{"compound": "planar-constrained hexagonal h-Zn0.67Mg0.33O doped with Ge on 4.17% of cation sites and charge-balanced by 4.17% cation vacancies", "system": "stress-free, Zn28Mg16Ge2O48 SQS supercell, one configuration", "method": "r2SCAN+rVV10", "effective coordination number of zinc": 4.6, "mean bond length at Zn sites [angstrom]": 2.032, "effective coordination number of magnesium": 4.7, "mean bond length at Mg sites [angstrom]": 2.019, "effective coordination number of germanium": 4.4, "mean bond length at Ge sites [angstrom]": 1.827}